{"compound": "Gd₄Ni₂PtC₅", "space_group": "C2/m", "method": "PBE+U", "highest spin moment of any atom [Bohr magnetons]": 6.930}